DFT results

r²SCAN run on intermetallic BaAgIn4 (Cmcm) finished: net magnetic moment μ = 0.00 Bohr magnetons per atom
r²SCAN run on intermetallic HoIrSn (P-62m) (remark: 4f moments left out) finished: net magnetic moment μ = 0.00 Bohr magnetons per atom
r²SCAN run on HfTaPd6 (P63/mmc) finished: net magnetic moment μ = 0.00 Bohr magnetons per atom
r2SCAN+rVV10 run on NH4Rb4Mn2Cl9 (I-4m2) finished: net magnetic moment μ = 0.00 Bohr magnetons per atom
r²SCAN run on titanium niobium oxide TiNbO4 (P2_1) finished: net magnetic moment μ = 0.17 Bohr magnetons per atom
r²SCAN run on lanthanum aluminum oxide LaAlO3 (Imma) finished: net magnetic moment μ = 0.00 Bohr magnetons per atom
r²SCAN run on cesium rubidium yttrium hydride Cs2RbYH6 (Fm-3m) finished: net magnetic moment μ = 0.00 Bohr magnetons per atom
r2SCAN+rVV10 run on TlAsO4 (Cmcm) finished: net magnetic moment μ = 0.00 Bohr magnetons per atom
r2SCAN+rVV10 run on Hf6TaIn3C6Bi2 (P-3m1) finished: net magnetic moment μ = 0.00 Bohr magnetons per atom
r2SCAN+rVV10 run on rubidium rhodium germanide RbRh4Ge3 (P4/mmm) finished: net magnetic moment μ = 0.00 Bohr magnetons per atom
r²SCAN run on indium aluminum oxide InAlO3 (R3c) finished: net magnetic moment μ = 0.00 Bohr magnetons per atom
r²SCAN run on BaZnS2 (P3121) finished: net magnetic moment μ = 0.00 Bohr magnetons per atom
r²SCAN run on zirconium platinum silicide ZrPtSi (F-43m) finished: net magnetic moment μ = 0.00 Bohr magnetons per atom
r²SCAN run on thorium copper aluminum silicide Th2CuAl2Si3 (P3m1) finished: net magnetic moment μ = 0.00 Bohr magnetons per atom
r²SCAN run on Hf15AsO32 (P1) finished: net magnetic moment μ = 0.00 Bohr magnetons per atom
r²SCAN run on sodium titanium nitride Na2TiN2 (Ibam) finished: net magnetic moment μ = 0.00 Bohr magnetons per atom